{"compound": "ruthenium deposition on the (10-15) face of ruthenium by thermal ALD with successive exposures to Ru(2,4-dimethylpentadienyl)(EtCp) and CH3OH", "system": "doses: 10 Pa for 2 s then 100 Pa for 10 s, with 5 s purges, dmpd: 2,4-dimethylpentadienyl", "method": "a mean-field microkinetic model on rev-vdW-DF2 (worse than guessing on published processes)", "remark": "this model missed its lab check; every site acts as a step edge in the model; the precursor already loosens a ligand as it lands; the model has no sink for the precursor's carbon, so any that stays limits growth; no growth of Ru, with solid C favoured; that may be false, as this functional puts deposition too far uphill", "net Ru growth per cycle (100 °C) [atoms/nm²]": 0.00, "net Ru growth per cycle (200 °C) [atoms/nm²]": 0.00, "net Ru growth per cycle (300 °C) [atoms/nm²]": 0.00, "net Ru growth per cycle (400 °C) [atoms/nm²]": 0.00}